DFT-PBEsol run on Sc2YAl2N5 (R3m), -1.5% biaxial strain in the (0001) plane finished: lowest zone-centre optic mode frequency (negative when imaginary) = 113.3 cm-1
DFT-r2SCAN run on SrAlB2O6 (No. 148), on the lattice of SrInB2O6 finished: lowest zone-centre optic mode frequency (negative when imaginary) = -34.77 cm-1
DFT-PBEsol run on SrAu2In5 intermetallic (No. 12) finished: lowest zone-centre optic mode frequency (negative when imaginary) = 31.56 cm-1
DFT-r2SCAN run on BaIn2AgZn intermetallic (No. 107) finished: lowest zone-centre optic mode frequency (negative when imaginary) = 71.15 cm-1
DFT-HSE06 run on NiAs-type PtSn (P63/mmc), -1.5% biaxial strain in the (0001) plane finished: lowest zone-centre optic mode frequency (negative when imaginary) = 85.72 cm-1
DFT-r2SCAN run on beryllium selenide (BeSe) (No. 136) finished: lowest zone-centre optic mode frequency (negative when imaginary) = 41.49 cm-1, average lattice thermal conductivity at 300 K = 38.86 W/m·K, basal-plane (⊥ c) lattice thermal conductivity at T = 300 K = 30.97 W/m·K, lattice thermal conductivity κL along c at 300 K = 54.64 W/m·K, lattice thermal conductivity (κxx + κyy + κzz)/3 at 300 K with one isotope per element = 50.34 W/m·K
DFT-r2SCAN run on MgZrTeO6 (No. 149), +3% biaxial strain in the (11-20) plane, other dimensions held finished: lowest zone-centre optic mode frequency (negative when imaginary) = 71.61 cm-1
PET-MAD-S 1.6 (machine-learned potential) run on rubidium lithium zirconium fluoride (RbLiZrF6) (No. 149) finished: lowest zone-centre optic mode frequency (negative when imaginary) = 68.21 cm-1
DFT-PBEsol run on hafnium zirconium titanium nitride (HfZrTi2N4) (No. 47) finished: lowest zone-centre optic mode frequency (negative when imaginary) = 116.1 cm-1, electron-phonon coupling constant λ = 0.828, conduction-electron mean free path at 300 K = 3.690 nm
PET-OMAD-S+D3(BJ) (machine-learned potential) run on lithium hafnium bromide (Li2HfBr6) (No. 162) finished: lowest zone-centre optic mode frequency (negative when imaginary) = 61.27 cm-1
DFT-r2SCAN run on magnesium cadmium mercury sulfide (MgCd2Hg2S5) (No. 44) finished: lowest zone-centre optic mode frequency (negative when imaginary) = 20.55 cm-1, average lattice thermal conductivity at 300 K = 1.545 W/m·K, lattice thermal conductivity (κxx + κyy + κzz)/3 at 300 K with one isotope per element = 1.575 W/m·K
HISS run on silver copper titanium sulfide (Ag2Cu2TiS4) (No. 121) finished: lowest zone-centre optic mode frequency (negative when imaginary) = 51.04 cm-1